DFT results

At the r²SCAN+U level, Ag2NiInF8 (P2/m) shows a nearest neighbours (Ni–F) of 1.95 Å, a nearest neighbours (In–F) of 2.10 Å and a nearest neighbours (Ag–F) of 2.21 Å.
At the r²SCAN level, Ca$_{6}$AgIn$_{3}$ (P2$_{1}$/m, no. 11) shows a nearest neighbours (Ca–Ag) of 3.08 Å, a nearest neighbours (Ca–In) of 3.18 Å and a nearest neighbours (In–In) of 3.29 Å.
According to r²SCAN, Hf4C2BiS (P-6m2) has a nearest neighbours (Hf–C) of 2.29 Å, a nearest neighbours (Hf–S) of 2.67 Å and a nearest neighbours (Hf–Bi) of 3.10 Å.
According to r²SCAN, V$_{6}$NiPt (Pm$\bar{3}$, no. 200) has a nearest neighbours (V–V) of 2.31 Å, a nearest neighbours (V–Ni) of 2.63 Å and a nearest neighbours (V–Pt) of 2.65 Å.
At the r²SCAN+rVV10 level, KPmTe$_{4}$ (P4/nbm, no. 125) shows a nearest neighbours (Te–Te) of 2.80 Å, a nearest neighbours (Pm–Te) of 3.26 Å and a nearest neighbours (K–Te) of 3.61 Å.
At the r²SCAN level, MnNiSb2 (P-3m1) shows a nearest neighbours (Ni–Sb) of 2.63 Å and a nearest neighbours (Mn–Ni) of 2.71 Å.
According to r²SCAN+rVV10, Rb$_{3}$Ac$_{2}$PuSe$_{6}$ (C2/m, no. 12) has a nearest neighbours (Pu–Se) of 2.98 Å, a nearest neighbours (Ac–Se) of 3.11 Å and a nearest neighbours (Rb–Se) of 3.44 Å.
According to r²SCAN+U, Ba$_{2}$MnO$_{4}$ (I4/mmm, no. 139) has a nearest neighbours (Mn–O) of 1.92 Å and a nearest neighbours (Ba–O) of 2.74 Å.
At the r²SCAN+rVV10 level, SrCuBi$_{2}$ (P4/nmm, no. 129) shows a nearest neighbours (Cu–Bi) of 2.71 Å, a nearest neighbours (Bi–Bi) of 3.24 Å and a nearest neighbours (Sr–Cu) of 3.40 Å.
According to r²SCAN+rVV10, La$_{2}$Te (Cmcm, no. 63) has a nearest neighbours (La–Te) of 3.23 Å and a nearest neighbours (La–La) of 3.24 Å.
At the r²SCAN level, PtGaF6 (P-1) shows a nearest neighbours (Ga–F) of 1.82 Å and a nearest neighbours (Pt–F) of 1.98 Å.
At the r²SCAN+rVV10 level, Rb$_{2}$ZnPH (P2$_{1}$/m, no. 11) shows a nearest neighbours (Zn–H) of 1.70 Å, a nearest neighbours (Zn–P) of 2.32 Å and a nearest neighbours (Rb–H) of 2.88 Å.
At the r²SCAN+rVV10 level, BaCu (R$\bar{3}$m, no. 166) shows a nearest neighbours (Cu–Cu) of 2.55 Å and a nearest neighbours (Ba–Cu) of 3.28 Å.
According to r²SCAN+rVV10, Cs2IF (P4/nmm) has a nearest neighbours (Cs–F) of 2.72 Å and a nearest neighbours (Cs–I) of 3.92 Å.
According to r²SCAN, DyWC$_{2}$ (Pnma, no. 62) has a nearest neighbours (W–C) of 2.02 Å and a nearest neighbours (Dy–C) of 2.45 Å.
According to r²SCAN, Na$_{2}$HgIn$_{3}$ (Pmm2, no. 25) has a nearest neighbours (Hg–In) of 2.88 Å, a nearest neighbours (In–In) of 2.92 Å, a nearest neighbours (Na–In) of 3.32 Å and a nearest neighbours (Na–Hg) of 3.33 Å.
At the r²SCAN level, HfZrTiNi4As4 (Pm) shows a nearest neighbours (Ni–As) of 2.31 Å, a nearest neighbours (Zr–As) of 2.61 Å, a nearest neighbours (Ti–As) of 2.65 Å and a nearest neighbours (Hf–As) of 2.70 Å.
According to r²SCAN+rVV10, BaCa2EuSb2O (#107) has a nearest neighbours (Ca–O) of 2.40 Å, a nearest neighbours (Eu–O) of 2.49 Å, a nearest neighbours (Ba–O) of 3.24 Å and a nearest neighbours (Ca–Sb) of 3.28 Å.
At the r²SCAN+rVV10 level, C$_{12}$H$_{14}$AgF$_{6}$N$_{6}$Sb (C2/c, no. 15) shows a nearest neighbours (C–H) of 1.08 Å, a nearest neighbours (C–N) of 1.32 Å, a nearest neighbours (Sb–F) of 1.89 Å and a nearest neighbours (Ag–N) of 2.10 Å.
According to r²SCAN, LaMgAgAl (F$\bar{4}$3m, no. 216) has a nearest neighbours (La–Ag) of 3.12 Å, a nearest neighbours (La–Al) of 3.12 Å and a nearest neighbours (Mg–Ag) of 3.12 Å.
According to r²SCAN+rVV10, SrInPuBr6 (P-31c) has a nearest neighbours (Pu–Br) of 2.88 Å, a nearest neighbours (Sr–Br) of 3.04 Å and a nearest neighbours (In–Br) of 3.25 Å.
At the r²SCAN level, Y$_{4}$Ni$_{3}$Sn (Pmm2, no. 25) shows a nearest neighbours (Ni–Ni) of 2.47 Å, a nearest neighbours (Ni–Sn) of 2.67 Å and a nearest neighbours (Y–Ni) of 2.79 Å.
According to r²SCAN+rVV10, PdCl$_{4}$ (C2/c, no. 15) has a nearest neighbours (Pd–Cl) of 2.27 Å.
According to r²SCAN, CsRbAl2F8 (R-3) has a nearest neighbours (Al–F) of 1.68 Å, a nearest neighbours (Rb–F) of 2.90 Å and a nearest neighbours (Cs–F) of 3.03 Å.
At the r²SCAN level, W$_{2}$Rh$_{3}$Ir$_{3}$ (Pm, no. 6) shows a nearest neighbours (Rh–Ir) of 2.69 Å, a nearest neighbours (Rh–Rh) of 2.69 Å and a nearest neighbours (W–Ir) of 2.69 Å.
According to r²SCAN, Nb$_{3}$V$_{3}$Sn$_{2}$ (R32, no. 155) has a nearest neighbours (Nb–V) of 2.58 Å and a nearest neighbours (V–Sn) of 2.86 Å.
According to r²SCAN+rVV10, NH$_{4}$NO$_{3}$-II has a nearest neighbours (N–H) of 1.03 Å and a nearest neighbours (N–O) of 1.24 Å.
At the r²SCAN+rVV10 level, K$_{2}$YbMgAs$_{2}$ (P$\bar{4}$m2, no. 115) shows a nearest neighbours (Mg–As) of 2.81 Å, a nearest neighbours (Yb–As) of 2.81 Å and a nearest neighbours (K–As) of 3.39 Å.
According to r²SCAN+U+rVV10, FeI$_{3}$Br$_{4}$ (Imm2, no. 44) has a nearest neighbours (Fe–Br) of 2.31 Å and a nearest neighbours (I–I) of 2.76 Å.
According to r²SCAN, CoPt12Sn3 (P4/mmm) has a nearest neighbours (Co–Pt) of 2.73 Å, a nearest neighbours (Pt–Pt) of 2.73 Å and a nearest neighbours (Pt–Sn) of 2.82 Å.
At the r²SCAN+rVV10 level, LaGaSe$_{2}$ (C2, no. 5) shows a nearest neighbours (Ga–Se) of 2.52 Å and a nearest neighbours (La–Se) of 3.06 Å.
At the r²SCAN+rVV10 level, Na3MgIn3Br8 (R-3m) shows a nearest neighbours (Mg–Br) of 2.71 Å, a nearest neighbours (Na–Br) of 2.93 Å and a nearest neighbours (In–Br) of 3.27 Å.